* cubic scandium oxide [Ia3̄], F–Al complex (F_O–Al_Sc), lowest-energy configuration for each charge state: HSE06 (remark: the supercell may bias an open shell's anisotropy; a charge isn't stable at this strain; not checked against measurements) transition level above the valence band top at +2% biaxial strain in the (001) plane in the most favourable orientation (+1/0) 5.279 eV